Within PW91, rock-salt ZrC (space group Fm-3m) is found to have a theoretical energy band gap of 0.0 eV.
In replacing Ge in ordered PdGe0.5Si0.5 (space group Pmn21, no. 31) (dopant: In, 12.5%) was studied in rev-vdW-DF2, where its density of states within about 0.4 eV of the Fermi energy equals 0.278 states/eV per atom.
La2TiMoN4 (space group P-6m2, no. 187) was studied in r²SCAN, where its density of states within about 0.4 eV of the Fermi energy equals 0.251 states/eV per atom.
A sheet of As2Se3 (space group C2/m) (2 layers) was studied in PBE+D3(BJ), where its average nearest-neighbour interatomic distance equals 2.533 Å, its distance between the outermost atomic planes equals 12.41 Å and its average layer spacing d_avg equals 6.618 Å.
Within GGA-PBEsol, Sb replacing Ge (4-fold site) in Ge2SiN4 (space group R3m, no. 160) (substituted fraction x = 1/8) is found to have an energy of substitution of 3.3 eV.
When In0.5Al0.5N (alloy, wurtzite, P63mc) is measured, the optical gap is 2.56 eV (film, sputtered on sapphire, degenerate n-type 10^20-10^21 cm-3, Burstein-Moss shifted). ordered In0.5Al0.5N (space group Pmn21, no. 31) was studied in HSE03, where its theoretical energy band gap equals 2.0 eV.
Bi replacing Si in ordered RuGe0.75Si0.25 (space group R3, no. 146) (substituted fraction x = 1/4) was studied in r²SCAN (remark: doubtful), where its energy of substitution equals 3.2 eV.
Within GGA-PBE, the rocksalt lutetium bismuthide(001) surface (space group Fm-3m, no. 225) (9.3 Å thick layer) is found to have an average nearest-neighbour interatomic distance of 3.053 Å, a film thickness (nucleus to nucleus) of 6.509 Å and a shortest interatomic distance of 2.984 Å.
A neutral As-on-Al antisite (next to 2 As and 2 P) in ordered AlP0.25As0.75 (space group Pmm2, no. 25) (32 atoms per supercell) was studied in PBE0@PBE (remark: doubtful), where its theoretical largest spacing between adjacent energy levels near the Fermi level equals 1.262 eV.
Within PBE+D3(BJ), a freestanding sheet of Ta2WS6 (space group Cm, no. 8) (N = 2 layers) is found to have an electron work function of 5.9 eV.
A neutral Ti vacancy in TiVO4 (space group Cmmm, no. 65) (24 atoms per supercell) was studied in WC, where its net spin magnetisation per cell equals 0.000 μB and its maximum local spin moment equals 0.000 μB.
Within PET-OMat-S (machine-learned potential), Ti4AlCN2 (space group P3m1, no. 156) is found to have a formation enthalpy of -1.3 eV/atom.
A (100) film of YScN2 (about 8 Å thick ({110} on the underlying cubic axes)) was studied in GGA-PBEsol, where its electron work function equals 2.5 eV.
Within r²SCAN, a neutral N vacancy in aluminum nitride (supercell of 36 atoms, under nitrogen-rich conditions) is found to have a defect formation enthalpy ΔHf of 6.8 eV.
the InSc2N3(10-10) surface (space group P-3m1, no. 164) (11.2 Å thick layer) was studied in GGA-PBE, where its ionization potential equals 3.7 eV.
Cr replacing Mo (site 1 of 3) in WMo3SSe7 (space group P3m1, no. 156) (substituted fraction x = 1/9) was studied in GGA-PBE (remark: doubtful), where its theoretical largest spacing between adjacent energy levels near the Fermi level equals 0.233 eV and its theoretical ε(lowest unoccupied) − ε(highest occupied) equals 0.233 eV.
the ordered Sr0.5Ba0.5H2(101) surface (space group P4/mmm, no. 123) (3.5 Å thick layer) was studied in GGA-PBE, where its ionization potential equals 4.4 eV.
the LaCu2Si2(100) surface (space group I4/mmm, no. 139) (4.1 Å thick layer) was studied in PET-OMAD-S (machine-learned potential), where its surface formation energy equals 1.4 J/m^2.
YScAlInN4 (space group Pmm2, no. 25) was studied in GGA-PBEsol, where its calculated density equals 5.911 g/cc, its average nearest-neighbour interatomic distance equals 2.182 Å, its lattice parameter a equals 3.181 Å, its unit-cell parameter b equals 4.623 Å, its c equals 6.336 Å and its average distance d_avg from In to the 6 nearest atoms equals 2.304 Å.
Within r2SCAN+rVV10, the (11-20) surface of Ga2AlN3 (space group P3m1) (6.4 Å film) is found to have an ionization potential of 6.0 eV.
the ordered Cd0.5Hg0.5Te(11-20) surface (space group R3m, no. 160) (9.2 Å thick layer) was studied in r²SCAN, where its ionization potential equals 5.3 eV.
the Be3ZnS2Te2(11-20) surface (space group R3m, no. 160) (3.8 Å thick layer) was studied in GGA-PBE, where its average nearest-neighbour interatomic distance equals 2.173 Å, its film thickness (nucleus to nucleus) equals 2.555 Å and its shortest interatomic distance equals 2.003 Å.
Within HSE, the ordered Ga0.4Al0.6As(11-20) surface (space group Cm, no. 8) (8.0 Å thick layer) is found to have an EA of 3.9 eV.
AuTlGa (space group Imma) was studied in GGA-PBEsol (remark: doubtful: it includes the strain energy of another functional's geometry), where its mixing enthalpy with respect to I4/mcm AuTl2 and I4/mcm AuGa2 equals 32.39 meV per atom.